| crystal | space group | theory | energy relative to the composition-weighted average of InPS3 and InAsS3 in their Immm forms [meV per atom] |
|---|---|---|---|
| In2AsPS6 | Imm2 | hybrid DFT (HSE06) | 1.293 |